Calculated properties

## decomposition CH3CHCH2* → CH3CHCH* + H* over Ni-terminated δ-Ni2Si(100), indexed with b < a < c
rev-vdW-DF2 results
r(C···H) of the scissile bond in the transition structure: 1.86 Å
ν_imag of the transition state (magnitude, slab frozen): 453 cm⁻¹
net adsorbate charge at the transition state from Bader analysis: -0.30 e
zero-point energy correction to the forward activation energy: -0.16 eV

## CsCl-type RuSi, r2SCAN-relaxed structure
HSE06 + Boltzmann transport with a constant mean free path results
remark: not checked against measurements
[ρ(B) − ρ(0)]/ρ(0) (orbital, B ⊥ J, mean of three axes, Bλ = 100 T nm): 1.8 %
[ρ(B) − ρ(0)]/ρ(0) (orbital, B ⊥ J, mean of three axes, Bλ = 1000 T nm): 46 %
orbital Δρ/ρ (B ∥ I, three-axis average, Bℓ = 100 T nm): 1.3 %
orbital Δρ/ρ (B ∥ I, three-axis average, Bℓ = 1000 T nm): 20 %